Calculations on a neutral vacancy on the Zn sublattice (site 1 of 6) in zinc oxide (ZnO) (P3m1) (O-rich case, periodic cell with 36 atoms) with r²SCAN+D3(BJ)-ATM yield a formation enthalpy of 2.85 eV. With r2SCAN meta-GGA, we obtain for a neutral Te-on-Sn antisite (next to 5 Se and 1 Te) in Sn3Ge3Se5Te (P1) (36-atom supercell, referenced to the pure elements) (remark: doubtful) a formation enthalpy of 1.53 eV. Calculations on a neutral Ta-on-Ti antisite in strontium tantalum titanium oxide (Sr3TaTi2O9) (P-3m1) (45-atom supercell, referenced to the pure elements) with GGA-PBEsol yield a formation enthalpy of 1.45 eV. Calculations on a neutral native La interstitial in lanthanum platinum antimonide (LaPtSb) (P63mc) (24-atom supercell, referenced to the pure elements) with HSE06 hybrid DFT (remark: doubtful: it includes the strain energy of another functional's geometry) yield a formation enthalpy of 3.18 eV. With MACE-MPA-0 (machine-learned potential), we obtain for a neutral As-on-Ga antisite (site 4 of 4) in Ga4Al3P2As5 (Cm) (42-atom cell, from the pure elements) a formation enthalpy of 1.65 eV. Calculations on a neutral native P interstitial in Y8Ge3PS4 (R-3m) (32-atom supercell, referenced to the pure elements) with HSE06 hybrid DFT (remark: doubtful: it includes the strain energy of another functional's geometry) yield a formation enthalpy of 1.15 eV. Calculations on a neutral B interstitial defect in strontium palladium phosphide (Sr2Pd5P2) (P4/mmm) (36-atom supercell, referenced to the pure elements) with r2SCAN meta-GGA yield a formation enthalpy of 0.45 eV. Calculations on a neutral O interstitial in La8SiBi5 (I-4) (28-atom cell, from the pure elements) with SevenNet-0 (machine-learned potential) yield a formation enthalpy of -4.89 eV.